Task: estimate the r²SCAN result for a Ga atom (bonded to 4 O; 3.82 Å from the defect) at an O vacancy holding one H (charge -1; as H on metal; the missing O was bonded to 1 In, 1 Ga and 1 Zn; nearest metals In at 1.7 Å, Ga at 1.8 Å, Zn at 2.1 Å, Zn at 2.8 Å and Ga at 3.1 Å) in a-InGaZnO4 cooled at a rate of 3 × 10¹² K/s (remark: such values missed their lab check; a learned potential made the glass; metals trap two of the electrons, and in HSE06 such forms are almost never as stable as charge +1).
Answer: C_Q(⁷¹Ga) -17.3 MHz and quadrupolar asymmetry parameter η_Q 0.48